| Formula | Space group | Case | Method | Remark | Result |
|---|---|---|---|---|---|
| a-In–Ga–Zn–O with cation ratio In:Ga:Zn = 4:2:3 | - | O atom (bonded to 4 In; 3.86 Å from the defect) at an O vacancy (charge +2; the missing O was bonded to 1 In, 1 Ga and 2 Zn; nearest metals Zn at 2.1 Å, In at 2.5 Å, Ga at 2.6 Å, Zn at 2.7 Å and Zn at 3.5 Å) | LAK on r2SCAN geometries | such values missed their lab check; a learned potential made the glass; includes a lasting rearrangement of the glass | ¹⁷O quadrupolar coupling constant C_Q 1.96 MHz |
| undercoordinated Ge atom (three bonds to Si, one dangling bond) near the boundary between SiO₂ and the (001) surface of relaxed Si₀.₇₅Ge₀.₂₅ | - | 0.6 Å into the Si0.75Ge0.25 from interface 2, Fermi level at the VBM of Si0.75Ge0.25, against H2 molecules | HSE06 | one site in one model; not checked against measurements | E_f from the H-passivated site, q = +1 1.11 eV; E_f from the H-passivated site, q = 0 0.88 eV; E_f from the H-passivated site, q = -1 1.58 eV |
| C15 HfZn2 | Fd-3m | - | optB88-vdW//rev-vdW-DF2 | not checked against measurements | free energy of formation at 200 °C from harmonic phonons -0.179 eV/atom; free energy of formation at 300 °C from harmonic phonons -0.174 eV/atom; free energy of formation at 400 °C from harmonic phonons -0.170 eV/atom |
| HfZrO4 | Pc | interstitial O next to interstitial O, polar orthorhombic phase, Hf and Zr in alternate (001) planes, charge +1, spin 1/2, about C1 symmetry, nucleus: O with 1 O at 1.43 Å, 2 Hf at 2.08 to 2.15 Å and 1 Zr at 2.74 Å, part of the defect, 3.2 Å from the atom with the most spin | DD-PBE0 on HSE06 geometries | this charge is never the stable one | isotropic ¹⁷O HFCC -4.01 MHz; anisotropic ¹⁷O hyperfine coupling constant b (A∥ = a + 2b) -6.19 MHz; oxygen-17 quadrupole coupling constant (QCC) -17.2 MHz; local spin population from Voronoi analysis 0.032 electrons |
| Cl₂ adsorbed on the hydroxylated (110) surface of rutile SnO₂ carrying 4.7 terminal and 4.7 bridging OH per nm² | - | coverage 0.78 × 10¹⁴ cm⁻², molecular state | rev-vdW-DF2//r2SCAN+rVV10 | not checked against measurements; depends on the slab's thickness | adsorption energy (negative if bound) -0.37 eV |
| OH-covered monoclinic HfO₂(-111) (2.3 terminal OH nm⁻², 2.3 bridging OH nm⁻², 2.3 H₂O nm⁻²) | - | band of the O-H stretch of hydrogen-bonded OH2 bonded to Hf (3 modes per cell), cell area 1.3 nm² | r2SCAN+rVV10 | such values missed their lab check in r2SCAN+rVV10 | harmonic band position averaged over modes with intensities as weights 2874 1/cm; harmonic frequency with H replaced by D 2096 1/cm |
| SiPh(OMe)3 adsorbed on Si(100)-(2×1), with one OH and one H on each dimer, and every OH on the same side of the row | - | coverage 0.42 × 10¹⁴ cm⁻², molecular state | RPBE-D3//r2SCAN+rVV10 | not checked against measurements | adsorption energy (negative if bound) -0.83 eV |
| tetragonal (P42/nmc) ZrO₂ doped with Ge on 3.12% of the cation sites, plus uncompensated vacancies on 1.56% of the O sites | - | relaxed lattice parameters and positions (zero stress), one Zr₃₁GeO₆₃ SQS, no configurational averaging | r2SCAN+rVV10 | not checked against measurements | minimum pseudocubic lattice parameter 5.080 Å; intermediate-length cell edge in the pseudocubic setting 5.080 Å; longest pseudocubic lattice parameter 5.197 Å |
| iridium (111) surface with adsorbed OH | - | surface cell area 1.03 nm² | rev-vdW-DF2 | - | average formation energy per adsorbate at a coverage of 1.0 nm⁻², relative to gas-phase H₂O and H₂ 0.20 eV; average formation energy per adsorbate at a coverage of 15.5 nm⁻², relative to gas-phase H₂O and H₂ -0.07 eV |
| clean rutile TiO₂(110) surface | - | etch step *OH + *OH → *O + H2O(g) (H2O forming from OH and a neighbouring OH; once the site has reacted with 2 HBr), 1.15 nm² surface cell | transition-state theory on RPBE//r2SCAN+rVV10 | not checked against measurements; sensitive to the slab's thickness; the initial surface may have a lower form; the products lie above the transition state | log10[k(25 °C)/s⁻¹] for crossing the barrier -5.4; log10[k(250 °C)/s⁻¹] for crossing the barrier 2.5; log10[k(600 °C)/s⁻¹] for crossing the barrier 6.7 |
| oxygen interstitial in low-density a-InGaZnO₄ with a density of 5.24 g cm⁻³ | - | at a site where it rests at charge 0 as a peroxide ion, with O bonded to Ga at 1.99 Å, In at 2.21 Å, and O bonded to Zn at 2.07 Å, In at 2.25 Å, Zn at 2.29 Å | r2SCAN | a learned potential made the glass; not checked against measurements, and a related check on crystals missed; one site in one model; includes a lasting rearrangement of the glass | E(-2/0) - E_VBM 0.39 eV |
| monoclinic zirconium oxide | P2₁/c | Rh_{Zr} center, lowest formation energy configuration for each q | DD-r2SCAN | not checked against measurements | E(-1/0) - E_VBM 2.17 eV; rate of change with pressure of E_T − E_V for the (0/-1) level 11 meV/GPa; d[E_C − ε(0/-1)]/dP -9 meV/GPa |
| Cu_Ru in Ru(10-10) (site depth 0.7 Å) | - | - | r2SCAN+rVV10 on rescaled rev-vdW-DF2 geometries | the same calculation in rev-vdW-DF2 missed its lab check on pure metals | substitutional formation energy E_form (Cu supplied by solid copper, Ru removed to solid ruthenium) 0.25 eV; E_segr from a like site at 4.6 Å depth to this site (negative if exothermic) -0.60 eV |
| the reaction BH3* + F* → BH2* + HF* on Mo(110) | - | - | r2SCAN+rVV10//rev-vdW-DF2 | the same calculation in rev-vdW-DF2 missed its lab check | activation energy relative to the separately adsorbed reactants 1.88 eV |
| the reaction CH2CC* → CHCC* + H* on Ni(111) | - | - | optB88-vdW//rev-vdW-DF2 | not checked against measurements | reaction energy for separately adsorbed reactants and products 0.22 eV |
| gallium(III) nitride (GaN) | - | Ni_{Ga} center, charge 0, spin 3/2, about C3v symmetry, nucleus: Ga with 4 N at 1.94 to 1.96 Å, 3.17 Å from the atom with the most spin, mean of 3 alike, the lower in isotropic coupling's size of 2 such | PBEsol on HSE06 geometries | - | ⁶⁹Ga quadrupole coupling constant 2.71 MHz; local spin population from Voronoi analysis 0.008 electrons |